Calculated properties

HSE06-D3(BJ) on r²SCAN+rVV10 geometries run on a bilayer of GaSe-type In2SeTe (Te-In-In-Se from the bottom) on GaSe-type In2SeTe (Se-In-In-Te from the bottom) in AbbA CbbC stacking, sites lettered from the bottom, anions in capitals (remark: not checked against measurements; sensitive to the layer spacing, which this method didn't relax) finished: energy vs. the AbbA BaaB stacking = 3.26 meV per unit cell
r²SCAN+rVV10 run on antiparallel bilayer of GaSe-type InS in AbbA AccA stacking, sites labeled bottom to top, uppercase for anions and lowercase for cations (remark: not checked against measurements) finished: energy vs. the AbbA BaaB stacking = 85.47 meV per unit cell, van der Waals gap (distance between facing atomic planes) = 3.762 Å
HSE06-D3(BJ) on r²SCAN+rVV10 geometries run on bilayer of GaSe-type In2SSe (S-In-In-Se from the bottom) on InSe midway between AbbA BaaB and AbbA CbbC stacking, anion positions in capital letters, lowest plane first, strained to remove the lattice mismatch (remark: not checked against measurements; sensitive to the layer spacing, which this method didn't relax) finished: energy vs. the AbbA BaaB stacking = 25.34 meV per unit cell
DFT-LDA run on GaSe-type Ga2SeTe homobilayer with Se-terminated inner faces and Te-terminated outer faces in AbbA CbbC stacking, Ga pairs in the middle of each layer, sites labeled bottom to top, uppercase for anions and lowercase for cations (remark: not checked against measurements) finished: energy vs. the AbbA BaaB stacking = -14.94 meV per unit cell, van der Waals gap (distance between facing atomic planes) = 2.884 Å, wavenumber of the rigid-layer shear mode = 17.8 cm^-1, rigid-layer breathing mode frequency = 23.3 cm^-1
r²SCAN+rVV10 run on bilayer of GaSe-type GaInS2 (S-Ga-In-S from the bottom) on GaSe with its upper layer shifted 7/12 of the cell's long diagonal from AbbA AccA stacking, sites lettered from the bottom, anions in capitals, strained to a common lattice, AbbA BaaB is at 1/3 (remark: not checked against measurements) finished: energy vs. the AbbA BaaB stacking = 9.80 meV per unit cell, van der Waals gap (distance between facing atomic planes) = 3.277 Å, Δφ (electrostatic potential in vacuum, above minus below) = -391.0 mV